Computed values

cerium scandium antimonide CeScSb2 (space group R-3m, rhombohedral) / DFT (r2SCAN) / mass density 6.02 g/cm³ / decomposition energy (negative if stable) 24 meV atom⁻¹ / atomization energy per atom 4.52 eV per atom / Fermi-level density of states 0.39 per eV per atom
Ba3Si6O9N4 (space group P3, trigonal), O-site vacancy / the study of a defect in DD-RSH-CAM (with r²SCAN's lattice and size correction) / defect acceptor level above the VBM (DD-RSH-CAM) 6.70 eV / deepest defect level from the nearest band edge (DD-RSH-CAM) 3.52 eV / DD-RSH-CAM depth of the anion-vacancy donor level below the CBM 4.23 eV